Computed values

[PBE] NbRu in P4/mmm: shear modulus = 54.5 GPa, Young's modulus = 152 GPa
[HSE06] KYBe2F8 in No. 119: net magnetic moment = 0.00 μB per atom